- magnesium(10-10) (P6<sub>3</sub>/mmc)/Pd<sub>4</sub>Se(001) (P-42<sub>1</sub>c) stack: r2SCAN+rVV10 W<sub>sep</sub> 3.35 J/m^2, shortest nearest-neighbor distance across the interface 2.44 Å, ΔΦ (Mg relative to Pd<sub>4</sub>Se) -1.17 eV
- RbLaO<sub>2</sub>(10-14) (R-3m)/silicon(110) (Fd-3m) stack, coincidence cell 4: r2SCAN+rVV10 with HSE06 band edges ΔE<sub>v</sub> (RbLaO<sub>2</sub> relative to Si) -2.99 eV, ΔE<sub>c</sub> (RbLaO<sub>2</sub> relative to Si) 0.641 eV
- scandium fluoride (100) (Pm-3m)/barium zirconate (100) (Pm-3m) stack: r2SCAN+rVV10 with HSE06 band edges ΔE<sub>v</sub> (ScF<sub>3</sub> relative to BaZrO<sub>3</sub>) -2.21 eV, ΔE<sub>c</sub> (ScF<sub>3</sub> relative to BaZrO<sub>3</sub>) 1.90 eV
- interface of β-Ga<sub>2</sub>O<sub>3</sub> with β-In<sub>0.25</sub>Ga<sub>1.75</sub>O<sub>3</sub>, (001) orientation, at the in-plane lattice constant of β-Ga<sub>2</sub>O<sub>3</sub>: a dielectric-dependent hybrid with spin–orbit coupling (remark: this method failed a lab check: barrier for holes) ΔE<sub>v</sub> (β-Ga<sub>2</sub>O<sub>3</sub> relative to β-In<sub>0.25</sub>Ga<sub>1.75</sub>O<sub>3</sub>) -0.0103 eV
- hafnium oxide (101) (P4<sub>2</sub>/nmc)/CaZn<sub>2</sub>As<sub>2</sub>(0001) (P-3m1) stack: r2SCAN+rVV10 with HSE06 band edges ΔE<sub>v</sub> (HfO<sub>2</sub> relative to CaZn<sub>2</sub>As<sub>2</sub>) -4.14 eV, ΔE<sub>c</sub> (HfO<sub>2</sub> relative to CaZn<sub>2</sub>As<sub>2</sub>) 0.946 eV
- I4/mmm Pt2Si(112) on P42/mnm CrO2(110): r2SCAN+rVV10 W<sub>sep</sub> 1.92 J/m^2, shortest nearest-neighbor distance across the interface 1.67 Å, ΔΦ (Pt<sub>2</sub>Si relative to CrO<sub>2</sub>) -0.655 eV
- Pm-3m NbO(100) on Im-3m V(100): r2SCAN+rVV10 W<sub>sep</sub> 5.86 J/m^2, shortest nearest-neighbor distance across the interface 2.08 Å, ΔΦ (NbO relative to V) -0.427 eV
- molybdenum diphosphide (111) (Cmc2<sub>1</sub>)/germanium telluride (11-20) (R3m) stack: r2SCAN+rVV10 (remark: this method failed a lab check: work of separation) W<sub>sep</sub> 0.976 J/m^2
- titanium monosilicide (001) (Pnma)/tristrontium silicate (101) (P4/ncc) stack: r2SCAN+rVV10 shortest nearest-neighbor distance across the interface 1.73 Å, interface dipole 2.10 eV
- manganese/a-HfO<sub>2</sub> interface: r²SCAN (remark: a learned potential made the glass) vacuum work function of the separated metal slab 4.33 eV, unrelaxed interfacial separation energy per unit area 3.12 J/m^2
- monolayer hafnium nitride iodide stacked on monolayer zirconium nitride chloride: r2SCAN+rVV10 with HSE06 band edges ΔE<sub>c</sub> (HfNI relative to ZrNCl) 0.707 eV
- yttrium disilicide (103) (I4<sub>1</sub>/amd)/FeAl<sub>3</sub>Si<sub>2</sub>(100) (Pbcn) stack: r2SCAN+rVV10 W<sub>sep</sub> 1.73 J/m^2, shortest nearest-neighbor distance across the interface 2.27 Å, ΔΦ (YSi<sub>2</sub> relative to FeAl<sub>3</sub>Si<sub>2</sub>) -0.285 eV